DFT results

According to r2SCAN with HSE06 band edges, a Ho_Ti center in As2O7Ti in C2/c (remark: further charges may be stable) has a number of unpaired spins in the 0 charge state (4f electrons not counted) of 1 and a number of unpaired spins in the -1 charge state (4f electrons not counted) of 0.00. According to r2SCAN+rVV10 with HSE06 band edges, a Te_Sb center in hexagonal Rb3Sb in P63/mmc (under the most favorable growth conditions for the defect) has an energy of formation for net charge +1 with the electron chemical potential at the VBM of -0.50 eV and an energy of formation for net charge 0 with the electron chemical potential at the VBM of 0.13 eV. According to DFT (r2SCAN), a neutral Sr vacancy in SrPdIn2 in Cmcm (Sr-rich) has a formation enthalpy of 2.4 eV. Experiment gives Ge (Fd-3m) a defect level above the valence band of 0.23 eV (single crystal, for Cu, interstitial, deep donor, DLTS). At the r2SCAN with HSE06 band edges level, a Cu_i center in Ge shows a donor level (0/+) above Ev of 0.76 eV and a donor level (0/+) below Ec of 0.00 eV. According to r2SCAN with HSE06 band edges, an In_Cu center in BCu2InSe4 in I-4 (2c position, (x, y, z) = (0, 0.5, 0.25), growth chemical potentials minimizing the defect's E_form) has an energy of formation for net charge +2 with the electron chemical potential at the VBM of 0.50 eV, an energy of formation for net charge +1 with the electron chemical potential at the VBM of 1.50 eV, an energy of formation for net charge 0 with the electron chemical potential at the VBM of 2.52 eV, an energy of formation for net charge -1 with the electron chemical potential at the VBM of 4.42 eV and an energy of formation for net charge -2 with the electron chemical potential at the VBM of 6.08 eV. According to r2SCAN with HSE06 band edges, a F_O center in O24P6Ti3W in R3 (crystallographic site 9b, atomic coordinates (0.02, 0.82, 0.05)) (remark: further charges may be stable) has a donor level (0/+) above Ev of 2.83 eV and a donor level (0/+) below Ec of 1.10 eV. At the hybrid DFT (HSE06) level, a V_O center in O3SrTi in R-3c (remark: further charges may be stable; By its imaginary polar vibration the perfect crystal would distort at 0 K, and these numbers are for the undistorted form) shows a double donor level (+/2+) above Ev of 3.40 eV, a double donor level (+/2+) below Ec of 0.00 eV, a donor level (0/+) above Ev of 3.40 eV and a donor level (0/+) below Ec of 0.00 eV. At the r2SCAN with HSE06 band edges level, interstitial Si in gamma-Y2Si2O7 in P21/c (remark: further charges may be stable) shows a transition level (2-/0) above Ev of 5.05 eV and a transition level (2-/0) below Ec of 1.68 eV. At the hybrid DFT (HSE06) level, the (010) face of F5FeSr in P21/c (top layer a half layer of F, then F, from the bulk band edges) shows a valence band maximum below the vacuum level of 9.6 eV. According to DFT (r2SCAN), the (10-11) face of AlCMn2 in P63/mmc (top layer Mn, then C and, on the other side, top layer Al, then Mn and C) has a γ_avg of 1.82 J/m2 and a mean direction-averaged surface stress (tensile positive) of 1.2 N/m. According to DFT (r2SCAN), the (110) face of Gd11O24Y5 in C2 (top layer GdO2, then Y2O2, GdO2, GdO3, 2 Gd and GdO3, from the bulk band edges) has a valence band maximum below the vacuum level of 5.1 eV. According to r2SCAN with HSE06 band edges, a Si_Ga center in Ga4O8Si in C2/m (Wyckoff 4i, at 0.46 0 0.28 in direct coordinates) has a donor level (0/+) above Ev of 4.55 eV and a donor level (0/+) below Ec of 0.04 eV. According to r2SCAN+rVV10 with HSE06 band edges, Nb on Hf's site in HfS2 in P63/mmc has a ZPL position for hole capture by a center of charge 0 of 1.04 eV, a reorganisation energy λ for hole capture by a centre of charge 0 of 0.34 eV, an avg. phonon energy (h⁺ capture at q = 0) of 34 meV, a Huang–Rhys factor S (lower bound, hole capture, q = 0) of 10.2, a classical hole capture barrier (q = 0) of 0.36 eV and a peak emission energy Eem for hole capture at charge 0 (if radiative) of 0.70 eV. At the DFT (r2SCAN) level, the (113) surface of Ti3Ta3Si4 in Amm2 (ending in Ta over Ti and, on the other side, ending in Ti over 2 Si) shows a γ_avg of 2.38 J/m2 and a mean direction-averaged surface stress (tensile positive) of 2.1 N/m. At the DFT (r2SCAN) level, the (10-11) face of Co3GaGe2 in P6/mmm (top layer a half layer of CoGa, then Ge) shows a surface energy per unit area of 1.8 J/m2. At the r2SCAN+rVV10 level, hole self-trapping in C14H11LiO4 in P-1 shows a self-trapping energy of 0.23 eV, an energy level above the valence band maximum of 0.47 eV and a structural distortion energy ΔE_dist of 0.24 eV.